Computed values

We ran DFT-r2SCAN on GdCo5 (#191) and found that its calculated band-gap energy is 0.00 eV.